Simulation summary

r²SCAN+rVV10 predicts that the WSSe/WSSe bilayer (AbA BcB, bottom layer Se-W-S, top layer S-W-Se, both read upward) (at +2% biaxial strain, sites lettered from the bottom, anions in capitals) (remark: not checked against measurements) has an electron transfer from the lower layer to the upper of 2.21 ×10¹² cm⁻². PBEsol + non-self-consistent spin-orbit coupling on rescaled r²SCAN geometries predicts that a free-standing 1.11 nm thick (110) film of TaC (Fm-3m) (7 atomic layers, 300 K, current along [001]) (remark: not checked against measurements) has a ballistic conductance per width of 10.2 G₀/nm, a ballistic conductance per cross-sectional area of 0.719 ×10¹⁵ S/m², a ratio to the bulk's ballistic conductance per area of 0.758 and a ratio to the bulk's conductivity (at the same constant relaxation time) of 0.450. r2SCAN predicts that brittle cleavage along a (0001) sheet of Se solutes occupying Ru lattice sites in Ru (P6₃/mmc, hexagonal) (3.95 Se per nm² or 1 per 4 primitive cells of the plane, neutral cell, cut between atomic planes 2.13 Å apart, with Se on the relaxed surface after cleaving) has a work function (of the face with Se) of 4.82 eV. LAK on r²SCAN geometries predicts that an H atom (neighbours Ga at 1.68 Å (which has 3 O), Ga at 1.69 Å (3 O); nearest O at 2.66 and 2.79 Å) at an O vacancy holding one H (charge +1; as H on metal; the missing O was bonded to 2 Ga and 1 Zn; nearest metals Ga at 1.8 Å, Ga at 1.8 Å, Zn at 2.6 Å, Zn at 3.2 Å and Ga at 3.4 Å) in a-InGaZnO (In:Ga:Zn = 1:3:6) (remark: such values missed their lab check, which had only other elements; a learned potential made the glass) has a quadrupole coupling C_Q of ²H of 0.081 MHz and a field-gradient asymmetry η of 0.33. rev-vdW-DF2 on r²SCAN+rVV10 geometries gives single Pb atom on freestanding monolayer 1H-MoSe₂ with a V_Mo defect (remark: not checked against measurements; leaving the opening costs more) a barrier to pass through the sheet from its deepest site of 1.26 eV. r²SCAN+rVV10 gives a Li-on-In substitution in AlIn₃As₄ (P-43m, cubic) (an ordered alloy) a Bader charge of the Li atom (defect charge 0) of 0.86 e, a Bader charge of the Li atom (defect charge -1) of 0.86 e and a Bader charge of the Li atom (defect charge -2) of 0.85 e. HISS predicts that a Re-on-Al substitution in α-Al₂O₃ (R-3c, rhombohedral) (net spin 0 μB at charge +4 and 1 μB at charge +3) (remark: an unsure charge correction; this method missed its lab check) has a transition level above valence band (+4/+3) of 0.77 eV and a transition level below conduction band (+4/+3) of 8.67 eV. LAK on r²SCAN geometries gives a Zn atom (bonded to 4 O; 3.35 Å from the defect) (the lower in coupling of 2 such) at an O vacancy (charge 0; the missing O was bonded to 2 In and 2 Zn; nearest metals In at 1.7 Å, Zn at 1.9 Å, Zn at 2.1 Å, In at 2.9 Å and Zn at 3.2 Å) in amorphous In-Zn-O with In:Zn = 1:5 (remark: such values missed their lab check; a learned potential made the glass; it may ionize in a larger cell) a quadrupole coupling C_Q of ⁶⁷Zn of 14.8 MHz. r²SCAN+rVV10 predicts that the band of the O-H stretch of weakly hydrogen-bonded OH bonded to Si (one mode per cell) at the reacting site after the step O-H* + (O)2Hf(C5H5)(NMe2)* → (O)3Hf(C5H5)* + HNMe2 (earlier: HfCp(NMe2)3 binds at O-H and loses NMe2 as HNMe2, then the grafted group loses NMe2 as HNMe2 to another O-H) on amorphous SiO2 with 4.1 OH per nm² (1.5 nm² cell) (remark: one small patch, and a learned potential made the glass; the product may have lower forms) has a mean length of the stretching bonds of 0.962 Å, a Cartesian force constant between the bond's two atoms (along the bond) of 49.5 eV/Å² and a hydrogen-bond length from H to O of 2.36 Å. DD-r²SCAN gives W on Hf's site next to Y on Hf's site in HfZrO4 (Pc) (an ordered alloy, in its lowest form at each charge) (remark: its two charges lie on unlike sites or axes; not checked against measurements) a transition level above valence band (0/-1) of 3.95 eV, a pressure coefficient of the transition level's height above the valence band (0/-1) of 15 meV/GPa and a pressure coefficient of the transition level's depth below the conduction band (0/-1) of -2 meV/GPa. LDA on r²SCAN+rVV10 geometries predicts that a P-3m1 hexagonal La₂O₃ (01-11) film, free-standing, 6 cation layers (indexed on a 3.9 × 3.9 × 6.1 Å cell, 2×1 cell, with 1 × (3 O replaced by 2 N) on each face per 55 Å² cell) (remark: not checked against measurements) has a surface energy (mean of both faces, relative to the crystal and free NH3 and H2O at 0 K) of 2.92 J/m², an energy relative to the bulk hexagonal (P-3m1) phase and free NH3 and H2O at 0 K of 829.8 meV per cation, an energy change from the bare film (per 3 O replaced by 2 N, taking up NH3 and giving off H2O, negative if favorable) of 7.037 eV and a magnitude of the difference between its faces' vacuum levels of 0.00 eV. r²SCAN+rVV10 predicts that one Zr adatom on a single-layer h-BN sheet (remark: this method missed its lab check on metal adatoms) has an adsorption energy from the free atom (negative if bound) of -1.007 eV.